Within HISS, a Ga dangling bond (backed by two As and one O) with added OH near the interface of Al2O3 on Ga-terminated GaAs(001) (GaAs side, 0.7 Å from interface 1, i.e. the upper (001) face of GaAs with cation termination meeting Al₂O₃) (remark: one site in one model; the site was built around H, so may be tight; a lower structure may be missing; the passivant also bonds to other atoms; its depth differs with its charge; not checked against measurements) is found to have a passivation reaction energy (negative if exothermic) exchanging atoms with O₂ molecules and H₂ molecules at a Fermi level at mid-gap of GaAs of -4.12 eV and a passivation reaction energy (negative if exothermic) from H₂O, releasing 1/2 H₂, Fermi level at mid-gap of GaAs of -1.36 eV. Within HISS, a Si dangling bond (backed by two N and one O) with an added OH near the Si₂N₂O/Si(001) interface (3.4 Å from interface 2 on the amorphous Si₂N₂O side) (remark: one site in one model; the site was built around H, so may be tight; a lower structure may be missing; the passivant also bonds to other atoms; not checked against measurements) is found to have a passivation reaction energy (negative if exothermic) exchanging atoms with O₂ molecules and H₂ molecules at a Fermi level at mid-gap of Si of -3.34 eV and a ΔE_pass (from H₂O, 1/2 H₂ released, E_F at Si midgap, negative if exothermic) of -0.58 eV.